At the optB88-vdW level, NbP in I41md (+3% uniaxial strain along [001]) shows a lowest ω_opt(Γ) (< 0 if imaginary) of 170.4 cm⁻¹.
At the PET-OMAD-S (machine-learned potential) level, orthorhombic BiSbTe3 in Immm, no. 71 shows a lowest ω_opt(Γ) (< 0 if imaginary) of 13.26 cm⁻¹.
According to SevenNet-0 (machine-learned potential), TiCo2Al in P4/mmm (-0.8% uniaxial strain along [001]) has a lowest ω_opt(Γ) (< 0 if imaginary) of 114.5 cm⁻¹.
According to PET-OMat-S (machine-learned potential), tetragonal ordered Ge2.5Sn0.5N4 in I-4, no. 82 has a lowest ω_opt(Γ) (< 0 if imaginary) of 105.8 cm⁻¹.
At the r²SCAN level, trigonal MgZnPI in P3m1, no. 156 (biaxially strained by +1.6% in the (0001) plane) shows a lowest ω_opt(Γ) (< 0 if imaginary) of 48.65 cm⁻¹.
According to optB88-vdW, a sheet of GeSe (remark: doubtful: it relaxed to a cell whose proportions differ from the given one's by over 8%) has a lowest ω_opt(Γ) (< 0 if imaginary) of 62.33 cm⁻¹.
At the GGA-PBEsol level, tetragonal TiIrCo2 in P4/mmm, no. 123 shows a lowest ω_opt(Γ) (< 0 if imaginary) of 167.9 cm⁻¹.
At the r²SCAN level, cristobalite-type BPO4 (biaxially strained by +0.75% in the (001) plane) shows a lowest ω_opt(Γ) (< 0 if imaginary) of 232.7 cm⁻¹.
At the GFN1-xTB (tight binding) level, monoclinic NbPtSe4 in P2/m, no. 10 shows a lowest ω_opt(Γ) (< 0 if imaginary) of -109.2 cm⁻¹.
At the PET-OMat-S+D3(BJ) (machine-learned potential) level, trigonal ordered In0.25Ga0.75Se in P3m1, no. 156 shows a lowest ω_opt(Γ) (< 0 if imaginary) of 19.16 cm⁻¹.
According to PBEsol+D3(BJ), Cd2Cl3Br in P-6m2 has a lowest ω_opt(Γ) (< 0 if imaginary) of -41.93 cm⁻¹.
At the GGA-PBE level, Rb2PtC2 in P-3m1 (on the lattice of K2PtC2) shows a lowest ω_opt(Γ) (< 0 if imaginary) of 43.94 cm⁻¹.
At the optB88-vdW level, Y2PbSnO6 in R32 shows a lowest ω_opt(Γ) (< 0 if imaginary) of -172.0 cm⁻¹.
At the PET-OMat-S (machine-learned potential) level, hexagonal La5Pb3C in P63/mcm, no. 193 shows a lowest ω_opt(Γ) (< 0 if imaginary) of -28.35 cm⁻¹.
According to PET-OMAD-S (machine-learned potential), tetragonal CuZnH2 in P4/mmm, no. 123 has a lowest ω_opt(Γ) (< 0 if imaginary) of -695.9 cm⁻¹.
At the GGA-PBE level, tetragonal ordered W0.5Mo0.5 in P4/mmm, no. 123 (with the lattice vectors of WRu) shows a lowest ω_opt(Γ) (< 0 if imaginary) of 147.8 cm⁻¹.